amorphous InGaZnO4 (cooled at 270 K/ps), H atom (neighbours Ga at 1.64 Å (which has 3 O), Zn at 1.86 Å (3 O); nearest O at 2.52 and 2.71 Å) at an O vacancy holding one H (charge +1; as H on metal; the missing O was bonded to 1 Ga and 3 Zn; nearest metals Ga at 1.8 Å, Zn at 2.1 Å, Zn at 2.3 Å, Zn at 2.8 Å and Zn at 2.9 Å) by HSE06 on r2SCAN geometries (remark: such values missed their lab check, which had only other elements; a learned potential made the glass) => quadrupole coupling C_Q of ²H 0.061 MHz, field-gradient asymmetry η 0.44